Within DFT (r2SCAN), Pd2Ti2Hf (I4/mmm) (remark: metallic, and in good metals electrons carry most of the heat) is found to have a bulk over shear modulus of 3.02, a longitudinal sound speed of 4.69 km/s, a transverse sound speed of 2.25 km/s, a mean sound speed of 2.53 km/s, a Debye temperature of 295 K and a minimum lattice thermal conductivity of 0.78 W/(m K).